First-principles data

1. quartz-type GeO2, sodium on the germanium site (Na_Ge), 1-in-9 replacement: HSE06 substitutional energy 6.0 eV
2. cubic Y4PoTe3 in Pm-3m, no. 221: HSE06 ΔEf -1.4 eV/atom
3. tetragonal Au5Ti3 in P4/mmm, no. 123: PBEsol net spin moment 0.1 Bohr magnetons per atom
4. 2H-VS2 in P63/mmc, no. 194, scandium on the vanadium site (Sc_V), 1-in-8 replacement: r²SCAN+D3(BJ) length of lattice vector a 3.223 Å, length of lattice vector c 11.93 Å, average nearest-neighbor distance at the 6-coordinate dopant site 2.486 Å, relative change in volume per atom 2.670 %
5. tetragonal ZnAgYLa in P4mm, no. 99, (1 1 0) surface, d_slab = 7.7 Å: HSE06 (remark: doubtful) DOS within ~0.2 eV of EF 0.726 states/eV per atom
6. Ca3Hg2As4 in C2/m: PBEsol DOS within ~0.4 eV of EF 0.148 states/eV per atom
7. rhombohedral Tl2O in R-3m, no. 166, two-dimensional (2D) nanosheet, 1-layer: LDA ionization potential 5.0 eV
8. tetragonal MgK2GeSe4 in I-42m, no. 121, (0 0 1) surface, d_slab = 10.0 Å: r2SCAN surface energy per unit area 0.8 J/m^2
9. wurtzite ZnO in P63mc, Te substituting for Zn, 1 in 18: GW (G₀W₀@r²SCAN) calculated energy gap between occupied and unoccupied states 1.457 eV
10. tetragonal Al4FeMn3 in P4/mmm, no. 123, neutral vacant manganese site (Va_Mn) (next to 8 Al and 6 Mn), 32-atom supercell, referenced to the pure elements: vdW-DF-cx (remark: doubtful: it includes the strain energy of another functional's geometry) ΔEf 0.8 eV
11. monoclinic YLaNa2TeS3 in Pm, no. 6: optB88-vdW (remark: doubtful) reciprocal of the direction-averaged inverse hole effective mass 0.646 m_0
12. monoclinic AuSnNb4C2 in C2/m, no. 12: r2SCAN (remark: doubtful: the cell and its end members may not have kept one structure) E_mix (ref. Nb2AuC and Nb2SnC, both P63/mmc) -47.91 meV per atom
13. monoclinic Fe3NbLi4O12 in P2, no. 3, neutral iron-on-lithium antisite defect (Fe_Li) (site 4 of 4), 40 atoms per supercell: r²SCAN+rVV10 (remark: not the ground state) calculated energy gap between occupied and unoccupied states 0.000 eV
14. trigonal HfNbCSn in P-3m1, no. 164, neutral vacant hafnium site (Va_Hf), 32-atom supercell, referenced to the pure elements: optB88-vdW (remark: doubtful: it includes the strain energy of another functional's geometry) ΔEf 3.7 eV
15. triclinic Y4CTe2 in P-1, no. 2: r²SCAN+SOC DOS within ~0.4 eV of EF 0.602 states/eV per atom
16. orthorhombic InSc3Mg in Cmcm, no. 63, (1 1 0) surface, d_slab = 9.1 Å: LDA (VWN) (remark: doubtful: it includes the strain energy of another functional's geometry) surface energy per unit area 1.4 J/m^2